Simulation summary

At the r²SCAN level, an O atom (bonded to 2 In and 2 Zn; 3.50 Å from the defect) at interstitial H (charge +1; as a hydroxyl; nearest metals Zn at 2.4 Å, Zn at 2.5 Å, In at 2.7 Å, Ga at 3.5 Å and In at 3.6 Å) in a-InGaZnO<sub>4</sub> at a low density of 5.24 g/cm³ (remark: not checked against measurements; a learned potential made the glass; without the cell's charged background, about 0.2 eV higher per unit of positive charge; with the core hole its sign may differ) shows an initial-state ΔBE(O 1s) vs. the O mean in the defect-free film of 0.19 eV and an initial-state ΔBE(O 1s) vs. the same atom without the defect of 0.07 eV.